cubic LiWRu<sub>2</sub> (210) [Fm-3m]; r2SCAN; surface energy γ 2.79 J m⁻²
monoclinic HfTe<sub>3</sub> (001) [P2<sub>1</sub>/m]; vdW-DF-cx; surface energy γ 0.22 J m⁻²
tetragonal CrAsO<sub>4</sub> (100) [I4<sub>1</sub>md]; r2SCAN+U; surface energy γ 0.97 J m⁻²
Li3La4Bi8 [P-4m2], (001) surface; r2SCAN+rVV10; surface energy γ 0.67 J m⁻²
tetragonal Zr<sub>4</sub>CuGe (310) [I422]; r2SCAN; surface energy γ 1.95 J m⁻²
orthorhombic La<sub>8</sub>TiIr<sub>24</sub>Ga<sub>15</sub> (021) [Cmm2]; r2SCAN; surface energy γ 1.73 J m⁻²
triclinic HfTi<sub>3</sub>O<sub>8</sub> (01-1) [P-1]; r2SCAN+rVV10; surface energy γ 1.40 J m⁻²
monoclinic Cu<sub>2</sub>HgGeS<sub>4</sub> (032) [Pc]; r2SCAN (remark: perhaps lowered by a distortion); surface energy γ 0.34 J m⁻²
orthorhombic LaPd<sub>3</sub>Pt<sub>2</sub> (041) [Cmmm]; r2SCAN; surface energy γ 1.51 J m⁻²
rhombohedral Y<sub>2</sub>GeS (10-17) [R-3m]; r2SCAN; surface energy γ 0.97 J m⁻²
monoclinic K<sub>2</sub>NaBP<sub>2</sub> (31-2) [C2/m]; r2SCAN; surface energy γ 0.35 J m⁻²
rhombohedral Sb(N<sub>3</sub>)<sub>3</sub> (02-21) [R-3]; r2SCAN+rVV10; surface energy γ 0.21 J m⁻²